According to DFT (r2SCAN), tetragonal Ga₃Zr (space group I4/mmm) (remark: metallic, and in good metals electrons carry most of the heat) has a bulk modulus divided by modulus of rigidity of 1.32, a speed of sound (longitudinal) of 5.49 km/s, a sound velocity vT (shear mode) of 3.37 km/s, an average sound velocity of 3.72 km/s, a Debye temperature TD of 429 K and a minimum lattice thermal conductivity κ_min of 1.0 W/(m K). According to r2SCAN+rVV10, orthorhombic PdTlRbBr₄ (space group Pmmm) has a bulk modulus divided by modulus of rigidity of 1.83, a speed of sound (longitudinal) of 2.34 km/s, a sound velocity vT (shear mode) of 1.32 km/s, an average sound velocity of 1.46 km/s, a Debye temperature TD of 134 K and a minimum lattice thermal conductivity κ_min of 0.26 W/(m K). At the DFT (r2SCAN) level, tetragonal ordered Ta₀.₈₇₅Nb₀.₁₂₅ (space group I4/mmm) (remark: metallic, and in good metals electrons carry most of the heat) shows a bulk modulus divided by modulus of rigidity of 3.17, a speed of sound (longitudinal) of 4.26 km/s, a sound velocity vT (shear mode) of 2.01 km/s, an average sound velocity of 2.26 km/s, a Debye temperature TD of 256 K and a minimum lattice thermal conductivity κ_min of 0.67 W/(m K). According to r2SCAN+rVV10, C22H24N2O6 (space group P-1) has a bulk modulus divided by modulus of rigidity of 2.35, a speed of sound (longitudinal) of 3.97 km/s, a sound velocity vT (shear mode) of 2.07 km/s, an average sound velocity of 2.31 km/s, a Debye temperature TD of 343 K and a minimum lattice thermal conductivity κ_min of 1.1 W/(m K).